First-principles data

| Formula | Case | Functional | Rise of the S (at 9.41 fs) [Å] | Rise of the S (at 20.47 fs) [Å] | Rise of the S (at 34.8 fs) [Å] | Rise of the S (at 50.97 fs) [Å] | Rise of the S (at 75.64 fs) [Å] | Rise of the S (at 109.61 fs) [Å] |
|---|---|---|---|---|---|---|---|---|
| initially adsorbate-free Cu(110) slab with S added at an areal density of 5.6 nm⁻² | recoil ejection of S from the surface, 0.72 nm² slab at 0 K, outermost S with 5 bonds to substrate Cu, launched at 5.351 eV along the outward normal, single run | r2SCAN molecular dynamics | 0.52 | 1.05 | 1.58 | 2.02 | 2.52 | 3.03 |